formula & space group & theory & volume per atom [A^3/atom] \\
\hline
K3IF8 & I4/mmm & DFT-r2SCAN & 17 \\
VTc2O8 & C2/m & r²SCAN+rVV10 & 15 \\